chemisorbed oxygen on two monolayers of Pb on Y(0001) at +3% strain was studied in PET-MAD (a learned potential), where its oxygen adsorption energy (θ = 1/4 ML) equals -2.53 eV, its O adsorption energy (θ = 1/4 → 1/2 ML) equals -2.78 eV, its energy of adsorption of additional oxygen from 1/2 up to 1 monolayer coverage equals -2.26 eV and its wavenumber of the perpendicular mode of adsorbed O at 1/4 ML equals 245 cm^-1.

an oxygen adlayer on Mo(110) was studied in HSE06 (VASP), where its oxygen adsorption energy (θ = 1/4 ML) equals -4.19 eV, its O adsorption energy (θ = 1/4 → 1/2 ML) equals -4.00 eV, its energy of adsorption of additional oxygen from 1/2 up to 1 monolayer coverage equals -3.34 eV and its Δφ(θ = 1/4 ML) equals 0.14 eV.

Within HSE06 (our DFT code, free layers: 2, k points: 12, layers: 4, vacuum ang: 18), O/Au(111) at +2% strain is found to have an oxygen adsorption energy (θ = 1/4 ML) of 0.243 eV and a Δφ(θ = 1/4 ML) of 0.77 eV.

oxygen on a monolayer of Tc on Ru(0001) was studied in r2SCAN (our DFT code), where its oxygen adsorption energy (θ = 1/4 ML) equals -3.72 eV, its O adsorption energy (θ = 1/4 → 1/2 ML) equals -3.47 eV, its energy of adsorption of additional oxygen from 1/2 up to 1 monolayer coverage equals -2.95 eV, its Δφ(θ = 1/4 ML) equals 0.10 eV and its wavenumber of the perpendicular mode of adsorbed O at 1/4 ML equals 523 cm^-1.

Within PET-MAD (a learned potential), O/Ni(111) at -4% strain is found to have an oxygen adsorption energy (θ = 1/4 ML) of -3.37 eV, an O adsorption energy (θ = 1/4 → 1/2 ML) of -2.12 eV, an energy of adsorption of additional oxygen from 1/2 up to 1 monolayer coverage of -0.0824 eV and a wavenumber of the perpendicular mode of adsorbed O at 1/4 ML of 581 cm^-1.

oxygen on a +1% strained aluminum (111) surface with a layer of titanium just beneath the top atomic layer was studied in PET-MAD (a learned potential), where its oxygen adsorption energy (θ = 1/4 ML) equals -5.32 eV, its O adsorption energy (θ = 1/4 → 1/2 ML) equals -5.50 eV, its energy of adsorption of additional oxygen from 1/2 up to 1 monolayer coverage equals -6.24 eV and its wavenumber of the perpendicular mode of adsorbed O at 1/4 ML equals 350 cm^-1.

O/Co(0001) at -3% strain was studied in BEEF-vdW (VASP), where its oxygen adsorption energy (θ = 1/4 ML) equals -2.46 eV, its O adsorption energy (θ = 1/4 → 1/2 ML) equals -1.26 eV, its energy of adsorption of additional oxygen from 1/2 up to 1 monolayer coverage equals -0.398 eV and its Δφ(θ = 1/4 ML) equals 0.80 eV.

O_ads on V/Re(0001) capped with one monolayer of Al (strain = -2.5%) was studied in PET-MAD (a learned potential), where its oxygen adsorption energy (θ = 1/4 ML) equals -5.53 eV, its O adsorption energy (θ = 1/4 → 1/2 ML) equals -5.14 eV, its energy of adsorption of additional oxygen from 1/2 up to 1 monolayer coverage equals -5.66 eV and its wavenumber of the perpendicular mode of adsorbed O at 1/4 ML equals 423 cm^-1.

Within HSE06 (VASP), O_ads on Os/Pt(111) capped with one monolayer of Re (strain = +2%) is found to have an oxygen adsorption energy (θ = 1/4 ML) of -3.69 eV and a Δφ(θ = 1/4 ML) of 0.17 eV.

chemisorbed O on 1 ML Zn/Ru(0001) was studied in PET-MAD (a learned potential), where its oxygen adsorption energy (θ = 1/4 ML) equals -3.14 eV, its O adsorption energy (θ = 1/4 → 1/2 ML) equals -2.65 eV, its energy of adsorption of additional oxygen from 1/2 up to 1 monolayer coverage equals -0.366 eV and its wavenumber of the perpendicular mode of adsorbed O at 1/4 ML equals 416 cm^-1.

an oxygen adlayer on Nb(110) was studied in r2SCAN (VASP, free layers: 2, k points: 12, layers: 4), where its oxygen adsorption energy (θ = 1/4 ML) equals -4.99 eV, its O adsorption energy (θ = 1/4 → 1/2 ML) equals -4.79 eV, its Δφ(θ = 1/4 ML) equals -0.17 eV and its wavenumber of the perpendicular mode of adsorbed O at 1/4 ML equals 477 cm^-1.

oxygen on Re(0001) at -1.3% strain was studied in r2SCAN (VASP, free layers: 2, k points: 12, layers: 4), where its oxygen adsorption energy (θ = 1/4 ML) equals -3.63 eV, its O adsorption energy (θ = 1/4 → 1/2 ML) equals -3.49 eV, its Δφ(θ = 1/4 ML) equals 0.08 eV and its wavenumber of the perpendicular mode of adsorbed O at 1/4 ML equals 576 cm^-1.

Within PET-MAD (a learned potential), O/Al(111) at +0.5% strain is found to have an oxygen adsorption energy (θ = 1/4 ML) of -5.42 eV, an O adsorption energy (θ = 1/4 → 1/2 ML) of -5.71 eV, an energy of adsorption of additional oxygen from 1/2 up to 1 monolayer coverage of -6.10 eV and a wavenumber of the perpendicular mode of adsorbed O at 1/4 ML of 390 cm^-1.

oxygen on Hf(0001) at +2% strain was studied in the mean of r2SCAN and BEEF-vdW, where its oxygen adsorption energy (θ = 1/4 ML) equals -6.29 eV, its O adsorption energy (θ = 1/4 → 1/2 ML) equals -6.12 eV, its energy of adsorption of additional oxygen from 1/2 up to 1 monolayer coverage equals -5.40 eV, its wavenumber of the perpendicular mode of adsorbed O at 1/4 ML equals 424 cm^-1 and its energy change ΔE for reversing the order of the top two layers beneath an oxygen adlayer equals 0.00 eV per atom.

O_ads on V(110) covered with one monolayer of Al (strain = -0.6%) was studied in r2SCAN (VASP, free layers: 2, layers: 4), where its oxygen adsorption energy (θ = 1/4 ML) equals -4.25 eV, its O adsorption energy (θ = 1/4 → 1/2 ML) equals -4.23 eV, its energy of adsorption of additional oxygen from 1/2 up to 1 monolayer coverage equals -4.69 eV, its Δφ(θ = 1/4 ML) equals 0.52 eV and its wavenumber of the perpendicular mode of adsorbed O at 1/4 ML equals 453 cm^-1.

oxygen on Pd(111) was studied in BEEF-vdW (VASP), where its oxygen adsorption energy (θ = 1/4 ML) equals -1.11 eV, its O adsorption energy (θ = 1/4 → 1/2 ML) equals -0.572 eV and its Δφ(θ = 1/4 ML) equals 0.62 eV.